{"compound": "otherwise H-covered Si(001)-2×1", "system": "band of the symmetric Ge-H stretch of GeH3 bonded to Ge (one mode per cell) at the reacting site after the step GeH4(g) → GeH3* + H* (at the two atoms of one dimer (bare Ge and bare Ge)), 2.4 nm² cell", "method": "r2SCAN+rVV10", "remark": "the product may have lower forms", "average length of the bonds undergoing the stretching vibration [angstrom]": 1.530, "Cartesian force constant of the bonded pair projected onto the bond axis [eV/Å²]": 15.7}
{"compound": "α-cristobalite SiO2(101) with 4.9 single silanols per nm²", "system": "band of the symmetric Mo-Cl stretch of Cl bonded to Mo (one mode per cell) at the reacting site before the step O-MoCl4* + NH3 → O-MoCl3(NH2)* + HCl (earlier: MoCl5 binds at O-H and loses Cl as HCl), 1.6 nm² cell", "method": "PBEsol", "average length of the bonds undergoing the stretching vibration [angstrom]": 2.241}